First-principles data

## (001)-oriented Au2Ag3Zn6 surface (C2/m), t_film = 10.0 Å
HSE06 results
work function: 4.45 eV

## (110)-oriented AuO surface (P2_1/c), t_film = 7.8 Å
WC results
work function: 6.21 eV

## (110)-oriented MgYPdAu surface (F-43m), t_film = 9.6 Å
HSE06 results
work function: 3.25 eV

## CaHg, (110)-oriented film, t ≈ 10 Å, outermost Hg atoms replaced with Mg
PBEsol results
work function: 3.29 eV

## IrB, (11-20) film, about 14 Å thick
vdW-DF2 results
work function: 5.69 eV

## (110)-oriented Ti3Ru surface (Fm-3m), t_film = 11.0 Å
r2SCAN results
work function: 4.17 eV

## (11-20)-oriented SrAu3 surface (R-3m), t_film = 4.7 Å
r²SCAN+SOC results
work function: 4.68 eV

## (010)-oriented Hf6CoPd2 surface (Amm2), t_film = 13.7 Å
r²SCAN+rVV10 results
work function: 4.34 eV

## HfGe, (001) film, about 10 Å thick, with Pb for the outermost Ge
MS-B86bl results
work function: 3.85 eV

## (100)-oriented TiCoAl surface (I4mm), t_film = 4.2 Å
PBEsol results
work function: 3.88 eV

## MoCr, (110)-oriented film, t ≈ 10 Å, outermost Cr atoms replaced with Ti
HSE06 results
work function: 4.97 eV

## (101)-oriented Ti5Se4 surface (I4/m), t_film = 9.7 Å
LDA results
work function: 3.41 eV

## (110)-oriented Sc5GeTe4 surface (I4/m), t_film = 12.9 Å
r2SCAN results
work function: 3.25 eV

## (110)-oriented TaNiAl2 surface (P4/mmm), t_film = 4.0 Å
vdW-DF-C09 results
work function: 4.18 eV

## (101)-oriented Ti4WGe3 surface (I4/mcm), t_film = 6.8 Å
PBEsol results
work function: 3.93 eV

## (11-20)-oriented La2AsBi surface (R-3m), t_film = 8.9 Å
PBEsol results
work function: 3.46 eV